r2SCAN+rVV10 run on densified a-SiO2, one HCl molecule, saddle point at a single cell's diffusion bottleneck, in an Si7O7 ring, centered 1.89 Å from the closest atom of the guest-free glass, closest contact d(H–O) = 1.53 Å (remark: the glass is a bond-switching model; for the intact gas, which may also react with the glass) finished: highest harmonic vibrational wavenumber of the guest in the rigid glass = 2420 cm^-1, 2nd highest guest harmonic frequency in the frozen-host approximation = 830 cm^-1, 3rd highest harmonic frequency from the guest-only partial Hessian = 540 cm^-1, 4th highest harmonic vibrational wavenumber of the guest in the rigid glass = 310 cm^-1, 5th highest harmonic vibrational wavenumber of the guest in the rigid glass = 230 cm^-1
r2SCAN+rVV10 run on a-SiC:H with 42 at.% H (modeled as Si40C44H60), one CH4 molecule, static structure, most stable location in one simulation box, center-to-nearest-atom distance in undisturbed glass: 2.2 Å, shortest H···H contact: 1.89 Å (remark: the glass is a bond-switching model) finished: 13th highest harmonic vibrational wavenumber of the guest in the rigid glass = 230 cm^-1, 14th highest harmonic vibrational wavenumber of the guest in the rigid glass = 150 cm^-1, 15th highest harmonic vibrational wavenumber of the guest in the rigid glass = 120 cm^-1
r2SCAN+rVV10 run on borophosphosilicate glass with three B and two P to 14 Si (modelled as Si28B6P4O75), one Cl2 molecule, at one cell's bottleneck, in a ring of 8 Si, 1 P and 9 O atoms, centred 2.29 Å from the nearest atom of the undisturbed glass, closest contact Cl to O 2.68 Å, at the transition state (remark: the glass is a bond-switching model; bonds of the glass change; a lower path may be missing) finished: highest harmonic vibrational wavenumber of the guest in the rigid glass = 570 cm^-1, 2nd highest guest harmonic frequency in the frozen-host approximation = 210 cm^-1, 3rd highest harmonic frequency from the guest-only partial Hessian = 200 cm^-1, 4th highest harmonic vibrational wavenumber of the guest in the rigid glass = 190 cm^-1, 5th highest harmonic vibrational wavenumber of the guest in the rigid glass = 140 cm^-1
r2SCAN+rVV10 run on porous organosilicate glass (SiCOH) with two methyl groups to three Si (modelled as Si27C18O45H54), one NH3 molecule, at one cell's lowest site, centred 2.71 Å from the nearest atom of the undisturbed glass, closest contact H to H 2.30 Å, at rest (remark: the glass is a bond-switching model) finished: highest harmonic vibrational wavenumber of the guest in the rigid glass = 3550 cm^-1, 2nd highest guest harmonic frequency in the frozen-host approximation = 3540 cm^-1, 3rd highest harmonic frequency from the guest-only partial Hessian = 3430 cm^-1, 4th highest harmonic vibrational wavenumber of the guest in the rigid glass = 1660 cm^-1, 5th highest harmonic vibrational wavenumber of the guest in the rigid glass = 1640 cm^-1, 6th highest harmonic vibrational wavenumber of the guest in the rigid glass = 1100 cm^-1
r2SCAN+rVV10 run on amorphous organosilicate dielectric (SiCOH) averaging 0.33 methyl groups per silicon atom (simulated as Si30C10O55H30), one NO molecule, energetically preferred site in one glass model, centered 2.82 Å from the nearest atom of the unperturbed network, closest approach O–H at 2.70 Å, guest at rest (remark: the glass is a bond-switching model; the search can miss sites where the gas takes an electron or reacts) finished: highest harmonic vibrational wavenumber of the guest in the rigid glass = 1980 cm^-1, 2nd highest guest harmonic frequency in the frozen-host approximation = 140 cm^-1, 3rd highest harmonic frequency from the guest-only partial Hessian = 80 cm^-1, 4th highest harmonic vibrational wavenumber of the guest in the rigid glass = 70 cm^-1, 5th highest harmonic vibrational wavenumber of the guest in the rigid glass = 50 cm^-1
r2SCAN+rVV10 run on glassy SiO_x at x = 1.5 (Si44O66 structural model), one H2 molecule, energetically preferred site in one glass model, centered 2.84 Å from the nearest atom of the unperturbed network, closest approach H–O at 2.54 Å, guest at rest (remark: the glass is a bond-switching model) finished: highest harmonic vibrational wavenumber of the guest in the rigid glass = 4350 cm^-1, 2nd highest guest harmonic frequency in the frozen-host approximation = 370 cm^-1, 3rd highest harmonic frequency from the guest-only partial Hessian = 310 cm^-1, 4th highest harmonic vibrational wavenumber of the guest in the rigid glass = 230 cm^-1, 5th highest harmonic vibrational wavenumber of the guest in the rigid glass = 200 cm^-1, 6th highest harmonic vibrational wavenumber of the guest in the rigid glass = 130 cm^-1
r2SCAN+rVV10 run on non-crystalline SiO2 with 1 mol of OH per 6 mol of Si (simulation cell Si36O75H6), one N2 molecule, TS geometry at one supercell's bottleneck, centred 2.33 Å from the nearest atom of the empty host, with a closest N–O contact of 2.66 Å (remark: the glass is a bond-switching model) finished: highest harmonic vibrational wavenumber of the guest in the rigid glass = 2480 cm^-1, 2nd highest guest harmonic frequency in the frozen-host approximation = 240 cm^-1, 3rd highest harmonic frequency from the guest-only partial Hessian = 200 cm^-1, 4th highest harmonic vibrational wavenumber of the guest in the rigid glass = 150 cm^-1, 5th highest harmonic vibrational wavenumber of the guest in the rigid glass = 120 cm^-1
r2SCAN+rVV10 run on fluorosilicate glass (SiOF) with 7% F (modelled as Si36F8O68), one NO molecule, at one cell's lowest site, centred 3.12 Å from the nearest atom of the undisturbed glass, closest contact N to O 2.91 Å, at rest (remark: the glass is a bond-switching model; the search can miss sites where the gas takes an electron or reacts) finished: highest harmonic vibrational wavenumber of the guest in the rigid glass = 1990 cm^-1, 2nd highest guest harmonic frequency in the frozen-host approximation = 130 cm^-1, 3rd highest harmonic frequency from the guest-only partial Hessian = 80 cm^-1, 4th highest harmonic vibrational wavenumber of the guest in the rigid glass = 70 cm^-1, 5th highest harmonic vibrational wavenumber of the guest in the rigid glass = 50 cm^-1, 6th highest harmonic vibrational wavenumber of the guest in the rigid glass = 50 cm^-1
r2SCAN+rVV10 run on ZrO2 in the amorphous state, one Ne atom, saddle point at a single cell's diffusion bottleneck, in an Zr4O4 ring, centered 1.53 Å from the closest atom of the guest-free glass, closest contact d(Ne–O) = 2.11 Å (remark: a learned potential made the glass) finished: highest harmonic vibrational wavenumber of the guest in the rigid glass = 500 cm^-1, 2nd highest guest harmonic frequency in the frozen-host approximation = 260 cm^-1
r2SCAN+rVV10 run on phosphosilicate glass with one P to eight Si (modelled as Si32P4O74), one H2 molecule, at one cell's bottleneck, in a ring of 6 Si and 6 O atoms, centred 2.15 Å from the nearest atom of the undisturbed glass, closest contact H to O 2.25 Å, at the transition state (remark: the glass is a bond-switching model) finished: highest harmonic vibrational wavenumber of the guest in the rigid glass = 4470 cm^-1, 2nd highest guest harmonic frequency in the frozen-host approximation = 750 cm^-1, 3rd highest harmonic frequency from the guest-only partial Hessian = 580 cm^-1, 4th highest harmonic vibrational wavenumber of the guest in the rigid glass = 550 cm^-1, 5th highest harmonic vibrational wavenumber of the guest in the rigid glass = 420 cm^-1
r2SCAN+rVV10 run on amorphous SiOCN with 11% H (modelled as Si40O40N18C10H14), one NH3 molecule, at one cell's lowest site, centred 2.33 Å from the nearest atom of the undisturbed glass, closest contact N to Si 2.01 Å, at rest (remark: the glass is a bond-switching model) finished: 7th highest harmonic vibrational wavenumber of the guest in the rigid glass = 770 cm^-1, 8th highest harmonic vibrational wavenumber of the guest in the rigid glass = 740 cm^-1, 9th highest harmonic vibrational wavenumber of the guest in the rigid glass = 390 cm^-1, 10th highest harmonic vibrational wavenumber of the guest in the rigid glass = 230 cm^-1, 11th highest harmonic vibrational wavenumber of the guest in the rigid glass = 210 cm^-1, 12th highest harmonic vibrational wavenumber of the guest in the rigid glass = 190 cm^-1
r2SCAN+rVV10 run on Si4O5N2 in the amorphous state, one Xe atom, energetically preferred site in one glass model, centered 2.83 Å from the nearest atom of the unperturbed network, closest approach Xe–O at 3.00 Å, guest at rest (remark: a learned potential made the glass) finished: highest harmonic vibrational wavenumber of the guest in the rigid glass = 110 cm^-1, 2nd highest guest harmonic frequency in the frozen-host approximation = 80 cm^-1, 3rd highest harmonic frequency from the guest-only partial Hessian = 50 cm^-1
r2SCAN+rVV10 run on Si32C16O48H32 model of organosilicate glass (SiCOH) in which one bridge in four is CH2, one Xe atom, energetically preferred site in one glass model, centered 2.97 Å from the nearest atom of the unperturbed network, closest approach Xe–H at 3.07 Å, guest at rest (remark: the glass is a bond-switching model) finished: highest harmonic vibrational wavenumber of the guest in the rigid glass = 40 cm^-1, 2nd highest guest harmonic frequency in the frozen-host approximation = 30 cm^-1, 3rd highest harmonic frequency from the guest-only partial Hessian = 20 cm^-1
r2SCAN+rVV10 run on hydrogenated amorphous silicon carbonitride (SiCN:H) with 21% H (modelled as Si46N32C26H28), one Cl2 molecule, at one cell's lowest site, centred 2.22 Å from the nearest atom of the undisturbed glass, closest contact Cl to H 2.02 Å, at rest (remark: the glass is a bond-switching model; for the intact gas, which may also react with the glass; the gas is partly an ion, which semilocal DFT favours) finished: highest harmonic vibrational wavenumber of the guest in the rigid glass = 370 cm^-1, 2nd highest guest harmonic frequency in the frozen-host approximation = 220 cm^-1, 3rd highest harmonic frequency from the guest-only partial Hessian = 200 cm^-1, 4th highest harmonic vibrational wavenumber of the guest in the rigid glass = 140 cm^-1, 5th highest harmonic vibrational wavenumber of the guest in the rigid glass = 90 cm^-1, 6th highest harmonic vibrational wavenumber of the guest in the rigid glass = 70 cm^-1
r2SCAN+rVV10 run on a-Si:H with 10 at.% H (H12Si108 model), one CH4 molecule, energetically preferred site in one glass model, centered 2.86 Å from the nearest atom of the unperturbed network, closest approach H–Si at 2.41 Å, guest at rest (remark: a learned potential made the glass) finished: highest harmonic vibrational wavenumber of the guest in the rigid glass = 3150 cm^-1, 2nd highest guest harmonic frequency in the frozen-host approximation = 3130 cm^-1, 3rd highest harmonic frequency from the guest-only partial Hessian = 3110 cm^-1, 4th highest harmonic vibrational wavenumber of the guest in the rigid glass = 2990 cm^-1, 5th highest harmonic vibrational wavenumber of the guest in the rigid glass = 1500 cm^-1, 6th highest harmonic vibrational wavenumber of the guest in the rigid glass = 1490 cm^-1
r2SCAN+rVV10 run on methyl-terminated OSG (SiCOH) with Me/Si = 1.0 (Si22C22O33H66 cell), one HCl molecule, energetically preferred site in one glass model, centered 2.51 Å from the nearest atom of the unperturbed network, closest approach H–O at 1.82 Å, guest at rest (remark: the glass is a bond-switching model) finished: highest harmonic vibrational wavenumber of the guest in the rigid glass = 2600 cm^-1, 2nd highest guest harmonic frequency in the frozen-host approximation = 550 cm^-1, 3rd highest harmonic frequency from the guest-only partial Hessian = 450 cm^-1, 4th highest harmonic vibrational wavenumber of the guest in the rigid glass = 130 cm^-1, 5th highest harmonic vibrational wavenumber of the guest in the rigid glass = 60 cm^-1, 6th highest harmonic vibrational wavenumber of the guest in the rigid glass = 60 cm^-1
r2SCAN+rVV10 run on amorphous HfSiO4, one H2O molecule, at one cell's lowest site, centred 2.01 Å from the nearest atom of the undisturbed glass, closest contact H to O 1.41 Å, at rest (remark: a learned potential made the glass; bonds of the glass change; for the intact gas, which may also react with the glass) finished: highest harmonic vibrational wavenumber of the guest in the rigid glass = 3380 cm^-1, 2nd highest guest harmonic frequency in the frozen-host approximation = 2360 cm^-1, 3rd highest harmonic frequency from the guest-only partial Hessian = 1520 cm^-1, 4th highest harmonic vibrational wavenumber of the guest in the rigid glass = 1090 cm^-1, 5th highest harmonic vibrational wavenumber of the guest in the rigid glass = 850 cm^-1, 6th highest harmonic vibrational wavenumber of the guest in the rigid glass = 730 cm^-1
r2SCAN+rVV10 run on hydrogen-containing amorphous carbon (36 at.% H, cell formula C96H54), one Kr atom, transition state at the bottleneck of one cell, ring of 24 C atoms, centered 1.75 Å from the nearest atom of the unperturbed glass, shortest contact Kr–H 2.17 Å (remark: the glass is a bond-switching model) finished: highest harmonic vibrational wavenumber of the guest in the rigid glass = 220 cm^-1, 2nd highest guest harmonic frequency in the frozen-host approximation = 80 cm^-1
r2SCAN+rVV10 run on amorphous AlN, one Ar atom, at one cell's lowest site, centred 2.49 Å from the nearest atom of the undisturbed glass, closest contact Ar to Al 2.58 Å, at rest (remark: a learned potential made the glass) finished: highest harmonic vibrational wavenumber of the guest in the rigid glass = 250 cm^-1, 2nd highest guest harmonic frequency in the frozen-host approximation = 200 cm^-1, 3rd highest harmonic frequency from the guest-only partial Hessian = 160 cm^-1
r2SCAN+rVV10 run on a-SiCN:H (39 at.% H, Si36N22C28H54), one H2O molecule, TS geometry at one supercell's bottleneck, centred 1.24 Å from the nearest atom of the empty host, with a closest H–N contact of 1.76 Å (remark: the glass is a bond-switching model; for the intact gas, which may also react with the glass) finished: highest harmonic vibrational wavenumber of the guest in the rigid glass = 3800 cm^-1, 2nd highest guest harmonic frequency in the frozen-host approximation = 3430 cm^-1, 3rd highest harmonic frequency from the guest-only partial Hessian = 1600 cm^-1, 4th highest harmonic vibrational wavenumber of the guest in the rigid glass = 730 cm^-1, 5th highest harmonic vibrational wavenumber of the guest in the rigid glass = 520 cm^-1, 6th highest harmonic vibrational wavenumber of the guest in the rigid glass = 330 cm^-1
r2SCAN+rVV10 run on InGaZnO4 in the amorphous state, one H2 molecule, energetically preferred site in one glass model, centered 2.14 Å from the nearest atom of the unperturbed network, closest approach H–O at 1.84 Å, guest at rest (remark: a learned potential made the glass; for the intact gas, which may also react with the glass; the energy may include a settling of the glass) finished: highest harmonic vibrational wavenumber of the guest in the rigid glass = 3990 cm^-1, 2nd highest guest harmonic frequency in the frozen-host approximation = 770 cm^-1, 3rd highest harmonic frequency from the guest-only partial Hessian = 630 cm^-1, 4th highest harmonic vibrational wavenumber of the guest in the rigid glass = 600 cm^-1, 5th highest harmonic vibrational wavenumber of the guest in the rigid glass = 550 cm^-1, 6th highest harmonic vibrational wavenumber of the guest in the rigid glass = 440 cm^-1
r2SCAN+rVV10 run on amorphous Al2SiO5, one triplet O2 molecule, at one cell's bottleneck, in a ring of 3 Al, 4 Si and 7 O atoms, centred 1.56 Å from the nearest atom of the undisturbed glass, closest contact O to O 2.28 Å, at the transition state (remark: a learned potential made the glass; bonds of the glass change; the search can miss sites where the gas takes an electron or reacts) finished: highest harmonic vibrational wavenumber of the guest in the rigid glass = 1570 cm^-1, 2nd highest guest harmonic frequency in the frozen-host approximation = 340 cm^-1, 3rd highest harmonic frequency from the guest-only partial Hessian = 320 cm^-1, 4th highest harmonic vibrational wavenumber of the guest in the rigid glass = 230 cm^-1, 5th highest harmonic vibrational wavenumber of the guest in the rigid glass = 160 cm^-1
r2SCAN+rVV10 run on amorphous Zr2Al2O7, one He atom, at one cell's lowest site, centred 2.19 Å from the nearest atom of the undisturbed glass, closest contact He to O 2.30 Å, at rest (remark: a learned potential made the glass) finished: highest harmonic vibrational wavenumber of the guest in the rigid glass = 440 cm^-1, 2nd highest guest harmonic frequency in the frozen-host approximation = 370 cm^-1, 3rd highest harmonic frequency from the guest-only partial Hessian = 300 cm^-1
r2SCAN+rVV10 run on amorphous Nb2O5, one Ar atom, at one cell's lowest site, centred 2.98 Å from the nearest atom of the undisturbed glass, closest contact Ar to O 3.15 Å, at rest (remark: a learned potential made the glass; bonds of the glass change) finished: highest harmonic vibrational wavenumber of the guest in the rigid glass = 90 cm^-1, 2nd highest guest harmonic frequency in the frozen-host approximation = 80 cm^-1, 3rd highest harmonic frequency from the guest-only partial Hessian = 60 cm^-1
r2SCAN+rVV10 run on amorphous SiBCN with 8 at.% H (Si28B24N54C8H10 model), one CH4 molecule, at one cell's bottleneck, in a ring of 3 Si, 4 B, 1 C and 6 N atoms, centred 1.37 Å from the nearest atom of the undisturbed glass, closest contact H to H 1.90 Å, at the transition state (remark: the glass is a bond-switching model; for the intact gas, which may also react with the glass) finished: highest harmonic vibrational wavenumber of the guest in the rigid glass = 3240 cm^-1, 2nd highest guest harmonic frequency in the frozen-host approximation = 3200 cm^-1, 3rd highest harmonic frequency from the guest-only partial Hessian = 3170 cm^-1, 4th highest harmonic vibrational wavenumber of the guest in the rigid glass = 3050 cm^-1, 5th highest harmonic vibrational wavenumber of the guest in the rigid glass = 1580 cm^-1, 6th highest harmonic vibrational wavenumber of the guest in the rigid glass = 1570 cm^-1
r2SCAN+rVV10 run on amorphous Al2O3, one N2 molecule, at one cell's lowest site, centred 2.38 Å from the nearest atom of the undisturbed glass, closest contact N to Al 2.24 Å, at rest (remark: a learned potential made the glass; for the intact gas, which may also react with the glass) finished: highest harmonic vibrational wavenumber of the guest in the rigid glass = 2470 cm^-1, 2nd highest guest harmonic frequency in the frozen-host approximation = 350 cm^-1, 3rd highest harmonic frequency from the guest-only partial Hessian = 270 cm^-1, 4th highest harmonic vibrational wavenumber of the guest in the rigid glass = 240 cm^-1, 5th highest harmonic vibrational wavenumber of the guest in the rigid glass = 200 cm^-1, 6th highest harmonic vibrational wavenumber of the guest in the rigid glass = 190 cm^-1